{"formula": "diffusion of F atoms along the Σ5 (310) symmetric tilt grain boundary ([001] tilt axis) in bcc W", "xc": "r²SCAN", "remark": "this method missed its lab check", "[001] diffusion activation energy, migration plus any defect formation [eV]": 0.60, "[1-30] diffusion activation energy, migration plus any defect formation [eV]": 1.50, "activation energy difference relative to bulk diffusion, along the easiest direction [eV]": -0.35, "segregation-corrected activation energy difference, Qgb + E_seg − Q_bulk (easiest direction) [eV]": -3.26}
{"formula": "C diffusion along the coherent interface of Rh(111) with Ru(0001)", "case": "matched at 1:1 surface cells, rotated by 0°, Ru strained by -0.6% and -0.6%", "xc": "r²SCAN", "remark": "this method missed its lab check; an idealized interface", "[-101] diffusion activation energy, migration plus any defect formation [eV]": 1.55, "[1-21] diffusion activation energy, migration plus any defect formation [eV]": 1.55, "activation energy difference relative to bulk diffusion, along the easiest direction [eV]": -0.06, "segregation-corrected activation energy difference, Qgb + E_seg − Q_bulk (easiest direction) [eV]": -0.13}
{"formula": "Cl diffusion along the coincidence interface of Ir(111) with two sheets of graphene", "case": "matched at 13:16 surface cells, rotated by 13.9°, graphene strained by -0.5% and -0.5%", "xc": "rev-vdW-DF2", "remark": "the same calculation in r2SCAN missed its lab check; an idealized interface", "[-101] diffusion activation energy, migration plus any defect formation [eV]": 0.59, "[1-21] diffusion activation energy, migration plus any defect formation [eV]": 0.59, "activation energy difference relative to bulk diffusion, along the easiest direction [eV]": -2.60, "segregation-corrected activation energy difference, Qgb + E_seg − Q_bulk (easiest direction) [eV]": -6.79}
{"formula": "O diffusion along the coincidence interface of Cu(111) with O-terminated α-quartz SiO2(0001)", "case": "matched at 4:1 surface cells, rotated by 0°, SiO2 strained by 2.8% and 2.8%", "xc": "RPBE", "remark": "the same calculation in r2SCAN missed its lab check; an idealized interface; may depend on the cell's width", "[1-21] diffusion activation energy, migration plus any defect formation [eV]": 0.89, "activation energy difference relative to bulk diffusion, along the easiest direction [eV]": 0.42, "segregation-corrected activation energy difference, Qgb + E_seg − Q_bulk (easiest direction) [eV]": -0.61}
{"formula": "Hf diffusion along the Σ7 (21-30)[0001] symmetric tilt grain boundary in hcp Ru", "xc": "r²SCAN", "remark": "this method missed its lab check", "[4-510] diffusion activation energy, migration plus any defect formation [eV]": 4.97}
{"formula": "Bi diffusion along the coincidence interface of Cu(111) with Ti-terminated TiN(111)", "case": "matched at 4:3 surface cells, rotated by 30°, TiN strained by -2.4% and -2.4%", "xc": "PBEsol", "remark": "the same calculation in r2SCAN missed its lab check; an idealized interface", "[-101] diffusion activation energy, migration plus any defect formation [eV]": 0.98, "[1-21] diffusion activation energy, migration plus any defect formation [eV]": 0.98, "activation energy difference relative to bulk diffusion, along the easiest direction [eV]": -0.58, "segregation-corrected activation energy difference, Qgb + E_seg − Q_bulk (easiest direction) [eV]": -1.01}
{"formula": "Ta diffusion along the Σ9 (114)[1-10] symmetric tilt grain boundary in bcc Mo", "xc": "RPBE", "remark": "the same calculation in r2SCAN missed its lab check", "[22-1] diffusion activation energy, migration plus any defect formation [eV]": 3.38}
{"formula": "Co diffusion along the Σ11 (113)[1-10] symmetric tilt grain boundary in fcc Ir", "xc": "r²SCAN", "remark": "this method missed its lab check", "[1-10] diffusion activation energy, migration plus any defect formation [eV]": 2.76, "[33-2] diffusion activation energy, migration plus any defect formation [eV]": 3.87, "activation energy difference relative to bulk diffusion, along the easiest direction [eV]": -1.31, "segregation-corrected activation energy difference, Qgb + E_seg − Q_bulk (easiest direction) [eV]": -1.43}
{"formula": "Mo self-diffusion along the coincidence interface of Mo(110) with two sheets of graphene", "case": "matched at 16:22 surface cells, rotated by 6.2°, graphene strained by -0.1% and -2.6%", "xc": "rev-vdW-DF2", "remark": "the same calculation in r2SCAN missed its lab check; an idealized interface", "[-111] diffusion activation energy, migration plus any defect formation [eV]": 2.28, "[1-12] diffusion activation energy, migration plus any defect formation [eV]": 2.28, "activation energy difference relative to bulk diffusion, along the easiest direction [eV]": -1.77}
{"formula": "H diffusion along the coincident-site Mo(110)/Si3N4(0001) heterointerface (β-Si3N4)", "case": "matched at 15:2 surface cells, rotated by 19.5°, Si3N4 strained by 3.6% and 1.5%", "xc": "r²SCAN", "remark": "this method missed its lab check; an idealized interface", "[-111] diffusion activation energy, migration plus any defect formation [eV]": 1.17, "[1-12] diffusion activation energy, migration plus any defect formation [eV]": 0.87, "activation energy difference relative to bulk diffusion, along the easiest direction [eV]": 0.70, "segregation-corrected activation energy difference, Qgb + E_seg − Q_bulk (easiest direction) [eV]": -0.39}
{"formula": "Sc diffusing along the Σ11 (113)[1-10] STGB of fcc Rh", "xc": "r²SCAN", "remark": "this method missed its lab check", "[1-10] diffusion activation energy, migration plus any defect formation [eV]": 2.42, "[33-2] diffusion activation energy, migration plus any defect formation [eV]": 3.15, "activation energy difference relative to bulk diffusion, along the easiest direction [eV]": -1.09, "segregation-corrected activation energy difference, Qgb + E_seg − Q_bulk (easiest direction) [eV]": -1.33}
{"formula": "N diffusion along the coherent interface of Ir(111) with Ru(0001)", "case": "matched at 1:1 surface cells, rotated by 0°, Ru strained by 0.5% and 0.5%", "xc": "r²SCAN", "remark": "this method missed its lab check; an idealized interface", "[-101] diffusion activation energy, migration plus any defect formation [eV]": 1.68, "[1-21] diffusion activation energy, migration plus any defect formation [eV]": 1.68, "activation energy difference relative to bulk diffusion, along the easiest direction [eV]": -0.58, "segregation-corrected activation energy difference, Qgb + E_seg − Q_bulk (easiest direction) [eV]": -1.32}
{"formula": "C diffusion in bulk fcc Cu", "xc": "RPBE", "remark": "the same calculation in r2SCAN missed its lab check", "activation enthalpy of diffusion, including any defect formation enthalpy [eV]": 1.06}
{"formula": "N diffusion along the Σ11 (332)[1-10] symmetric tilt grain boundary in bcc Ta", "xc": "PBEsol", "remark": "the same calculation in r2SCAN missed its lab check", "[1-10] diffusion activation energy, migration plus any defect formation [eV]": 2.24, "[11-3] diffusion activation energy, migration plus any defect formation [eV]": 2.00, "activation energy difference relative to bulk diffusion, along the easiest direction [eV]": 0.45, "segregation-corrected activation energy difference, Qgb + E_seg − Q_bulk (easiest direction) [eV]": -0.10}
{"formula": "diffusion of B in the plane of the coincidence interface of Cu(111) with Si-terminated 3C-SiC(111)", "case": "matched at 13:9 surface cells, rotated by 13.9°, SiC strained by -1.4% and -1.4%", "xc": "RPBE", "remark": "the same calculation in r2SCAN missed its lab check; an idealized interface", "[-101] diffusion activation energy, migration plus any defect formation [eV]": 1.19, "[1-21] diffusion activation energy, migration plus any defect formation [eV]": 1.19, "activation energy difference relative to bulk diffusion, along the easiest direction [eV]": 0.31, "segregation-corrected activation energy difference, Qgb + E_seg − Q_bulk (easiest direction) [eV]": -0.56}
{"formula": "Cu diffusion along the coincidence interface of Ru(0001) with β-Si3N4(0001)", "case": "matched at 25:3 surface cells, rotated by 30°, Si3N4 strained by 2.6% and 2.6%", "xc": "RPBE", "remark": "the same calculation in r2SCAN missed its lab check; an idealized interface", "[2-1-10] diffusion activation energy, migration plus any defect formation [eV]": 3.15, "[01-10] diffusion activation energy, migration plus any defect formation [eV]": 3.15, "activation energy difference relative to bulk diffusion, along the easiest direction [eV]": -1.28, "segregation-corrected activation energy difference, Qgb + E_seg − Q_bulk (easiest direction) [eV]": -2.23}